| Crystal | System | Functional | Remark | Mean reaction energy (from zero up to this coverage) [eV] | Mean reaction energy (from 6.6 per nm² up to this coverage) [eV] |
|---|---|---|---|---|---|
| hydroxylated MgO(111), with 13.1 bridging OH per nm², after replacing 9.8 OH per nm² by Br | reaction OH(surface) + HBr(g) → Br(surface) + H2O(g), 0.92 nm² cell | HSE06//r²SCAN+rVV10 | not checked against measurements; a rebuilt layer, which a real surface needn't reach | 0.31 | 0.43 |